RuPt2Te6 (space group C2/m) | PBE | crystal density 9.133 g/cm3 | average nearest-neighbour interatomic distance 2.671 Å | unit cell dimension a 21.07 Å | unit-cell edge length b 4.004 Å | lattice parameter c 5.418 Å | angle β between the conventional lattice vectors a and c 90.13 °